DFT results

Within r²SCAN+rVV10, an unsupported 4-cation-layer (011) slab cleaved from ferroelectric o-Hf0.5Zr0.5O2 (Pca21) (polar axis c, Hf and Zr in alternate planes, 1×2 cell, with 1 × (O²⁻ added on the positive face and O²⁻ taken off on the negative face) per 75 Å² cell, faces named by its polarization as cut) (remark: not checked against measurements; the film left that phase as it relaxed, and what it became depends on the search) is found to have an average M–O_2c bond length on the positive polar face of 2.00 Å, an average Bader charge of O_2c on the P+ surface of -1.22 e, an average M–O_3c bond length on the positive polar face of 2.11 Å and an average Bader charge of O_3c on the P+ surface of -1.30 e.
a freestanding HfO2 membrane with (101) faces and 7 cation layers, derived from the centrosymmetric Pbcn polymorph (indexed on a 4.9 × 5.7 × 5.2 Å cell, bare) was studied in r²SCAN+rVV10 (remark: not checked against measurements), where its ⟨d_M–O⟩ for μ_2-O at the higher-E_vac surface equals 2.01 Å, its mean Bader charge on O atoms coordinated to 2 cations on the higher-vacuum-level face equals -1.26 e, its ⟨d_M–O⟩ for μ_3-O at the higher-E_vac surface equals 2.12 Å and its mean Bader charge on O atoms coordinated to 3 cations on the higher-vacuum-level face equals -1.32 e.